Simulation summary

Crystal	Space group	Functional	ΔE_f [eV atom⁻¹]
KLaBiSb₃O₁₁	P23, #195	r²SCAN+U	-2.03
CaNb₂O₄	Pnma, #62	r²SCAN	-2.71
NiRhGa2	Fm-3m	r²SCAN	-0.48
MoSi₆PSe₈S₈	P1, #1	r²SCAN+rVV10	-0.49
Ti₃Ge	I4/mmm, #139	r²SCAN	-0.42
Al₁₆Hf₇PO₃₉N	P1, #1	r²SCAN0	-3.32
pyrite-type SiN₂	-	r²SCAN+rVV10	-0.73
MgNi₂(BO₃)₂	Pnnm, #58	r²SCAN+U	-2.24